Computed values

monoclinic PNO₂F₆ [C2/m, No. 12], at 2 GPa; HSE06+D3; computed Eg (direct) 5.950 eV; orientationally averaged effective hole mass (harmonic average) 8.886 mₑ
OI-HfO₂, +2% uniaxial strain along [100]; DFT (r2SCAN); computed Eg (direct) 4.940 eV [measured: unstrained HfO2 (phase not stated): smallest direct gap 5.9 eV]
antiperovskite SnCa₃O [Pm3̄m, No. 221], at 0.5 GPa; r2SCAN+D3(BJ) (remark: doubtful: the gap is so narrow that the bands may be crossed or inverted); computed Eg (direct) 0.107 eV
monoclinic C₂H₉N₁₁O₈ [C2/c, No. 15]; HSE06+D3(BJ); computed Eg (direct) 4.702 eV; orientationally averaged effective hole mass (harmonic average) 8.041 mₑ